{"compound": "C incorporated on the Si sublattice at the NiSi2/3C-SiC coincidence interface (both crystals (111)-oriented and Si-terminated)", "system": "substitutional solute on the Si sublattice at 0.9 Å from the interfacial plane, 1.13 nm² per solute, 9:13 supercell matching, rotation 13.9°, in-plane strain in SiC of 2.9% and 2.9%", "method": "r2SCAN", "remark": "not checked against measurements; an idealized interface, with no sites tried inside the SiC", "segregation energy from its most stable form, off the lattice sites beside an empty Si site, in bulk NiSi2 (negative if bound) [eV]": -1.32}